r²SCAN predicts that In3S4 (Fd-3m, #227) has a shear modulus G of 11 GPa and a Young's modulus of 32 GPa. r²SCAN predicts that lanthanum oxybromide (LaOBr) (P4/nmm, #129) has a shear modulus G of 28 GPa and a Young's modulus of 68 GPa. r²SCAN predicts that Ti8CN7 (Fm-3m, #225) has a shear modulus G of 205 GPa and a Young's modulus of 498 GPa. r2SCAN+rVV10 predicts that Hf2Ge (I4/mcm, #140) has a shear modulus G of 105 GPa and a Young's modulus of 254 GPa. r2SCAN+U predicts that HfWO4 (I4_1/amd, #141) has a shear modulus G of 148 GPa and a Young's modulus of 378 GPa. r2SCAN+rVV10 predicts that KGe3As3 (Pnma, #62) has a shear modulus G of 17 GPa and a Young's modulus of 39 GPa. r²SCAN gives La2Pt3Ge (Pmm2, #25) a shear modulus G of 18 GPa and a Young's modulus of 50 GPa. r²SCAN predicts that Ni4Ga3Si (R3, #146) has a shear modulus G of 81 GPa and a Young's modulus of 211 GPa. r²SCAN predicts that Sr6CdZr(BO3)6 (R-3) has a shear modulus G of 41 GPa and a Young's modulus of 105 GPa. r²SCAN gives Mg2Ti5C3 (R-3m, #166) a shear modulus G of 60 GPa and a Young's modulus of 153 GPa. r2SCAN+rVV10 predicts that scheelite-type yttrium arsenate has a shear modulus G of 80 GPa and a Young's modulus of 205 GPa. r²SCAN gives ordered RaZr0.75Ti0.25O3 (P4/mmm, #123) a shear modulus G of 102 GPa and a Young's modulus of 254 GPa. r²SCAN predicts that RbAu4In6 (P-6m2) has a shear modulus G of 24 GPa and a Young's modulus of 65 GPa. r2SCAN+U gives rutile-type ferrous fluoride a shear modulus G of 34 GPa and a Young's modulus of 93 GPa. r²SCAN predicts that α-titanium has a shear modulus G of 54 GPa and a Young's modulus of 139 GPa. Experiment gives Ti (P63/mmc) a shear modulus of 45 GPa and a Young's modulus of 107 GPa (>99% pure). r2SCAN+U predicts that NaO3 (Imm2) has a shear modulus G of 12 GPa and a Young's modulus of 32 GPa. r2SCAN+rVV10 predicts that NbAu3 (I4/mmm, #139) has a shear modulus G of 52 GPa and a Young's modulus of 142 GPa. r²SCAN gives BaAl2O4 (P6322) a shear modulus G of 40 GPa and a Young's modulus of 105 GPa. r²SCAN gives Sb2O(SO4)2 (P41212) a shear modulus G of 17 GPa and a Young's modulus of 39 GPa. r2SCAN+rVV10 predicts that LaPdO3 (Pnma, #62) has a shear modulus G of 33 GPa and a Young's modulus of 93 GPa. r²SCAN gives Sc4O4SeS2 (Amm2, #38) a shear modulus G of 52 GPa and a Young's modulus of 136 GPa. r2SCAN+rVV10 gives Hg2CdTe3 (Cc, #9) a shear modulus G of 13 GPa and a Young's modulus of 36 GPa. r²SCAN gives Mn3SnH (Pm-3m, #221) a shear modulus G of 66 GPa and a Young's modulus of 158 GPa. r²SCAN predicts that Ti3O2 (R-3c) has a shear modulus G of 120 GPa and a Young's modulus of 304 GPa.